First-principles data

| formula | system | theory | remark | result |
|---|---|---|---|---|
| Y_Ti substitutional defect at the interface between Ti5Si3(10-11) and Si(001) | areal density 1.69 × 10¹⁴ cm⁻² | hybrid DFT (HSE06) | the contact is strongly strained; an idealized interface; the same calculation in r2SCAN failed its lab check | energy of the Ti-site substitutional defect in the first atomic layer on the Ti5Si3 side, relative to the primary interface site 0.00 eV; substitutional impurity energy on the titanium site in the bulk region of Ti5Si3, referenced to the principal interface site 1.40 eV |
| Cu in an interfacial interstitial site of the Ge-on-Si0.25Ge0.75(001) heterostructure | areal density 1.59 × 10¹⁴ cm⁻² | DFT (r2SCAN) | another sort of site lies lower; the alloy is an ordered stand-in | E_rel of an interstitial in bulk Ge vs. the main interface site 0.16 eV; substitutional impurity energy in the bulk of the germanium, referenced to the principal interfacial site -0.55 eV |
| S_Si at the TiN(001)/Si(001) interface | areal density 1.35 × 10¹⁴ cm⁻² | DFT (r2SCAN) | a lone dopant may differ; an idealized interface; this method failed its lab check | substitutional impurity energy in the bulk of the silicon, referenced to the principal interfacial site 3.21 eV; energy change on moving the dopant from the main interface site to the Si lattice site in the seventh atomic layer on the Si side 3.13 eV; substitutional impurity energy in the third atomic plane of silicon, referenced to the principal interface site 1.88 eV; energy difference ΔE for Si-site substitution in the first Si atomic layer, measured from the main interface site 0.00 eV |
| As_Si at the GaP/Si(001) heterointerface | areal density 1.69 × 10¹⁴ cm⁻² | DFT (r2SCAN) | - | substitutional impurity energy in the bulk of the silicon, referenced to the principal interfacial site 0.11 eV; energy change on moving the dopant from the main interface site to the Si lattice site in the seventh atomic layer on the Si side 0.11 eV; substitutional impurity energy in the third atomic plane of silicon, referenced to the principal interface site 0.20 eV; ΔE (substituting for Si in Si atomic layer 2, relative to the main interface site) 0.00 eV; energy difference ΔE for Si-site substitution in the first Si atomic layer, measured from the main interface site 0.80 eV |